Computed values

formula, symmetry, functional, result
Na₂AlCrO₄, "P2/m, no. 10", r2SCAN+U, average net Bader charge per Na atom 0.86 e; average net Bader charge per Al atom 2.57 e; average net Bader charge per Cr atom 1.82 e; average net Bader charge per O atom -1.53 e
Ba2Pt6BSb, R-3m, DFT (r2SCAN), average net Bader charge per Ba atom 1.34 e; average net Bader charge per Pt atom -0.56 e; average net Bader charge per B atom 0.26 e; average net Bader charge per Sb atom 0.44 e
Y₅ZrZn₄, "P4/mmm, no. 123", DFT (r2SCAN), average net Bader charge per Y atom 1.39 e; average net Bader charge per Zr atom -0.98 e; average net Bader charge per Zn atom -1.49 e
La₄CoZn₂, "P2₁/m, no. 11", DFT (r2SCAN), average net Bader charge per La atom 0.92 e; average net Bader charge per Co atom -1.29 e; average net Bader charge per Zn atom -1.20 e